Calculated properties

[rev-vdW-DF2] atomic chlorine incorporated interstitially just below the Si-terminated (10-12) facet of TaSi2, 1.0 Cl atoms/nm², most stable site up to 2.15 Å deep (remark: a host atom moved far off its site; metastable, as a structure with a displaced host atom lies over 1 eV lower): smallest of the three chlorine vibration frequencies in the rigid-lattice approximation = 147 cm⁻¹, middle of three vibrational eigenfrequencies with only the Cl atom free to move = 315 cm⁻¹, largest of the three chlorine vibration frequencies in the rigid-lattice approximation = 423 cm⁻¹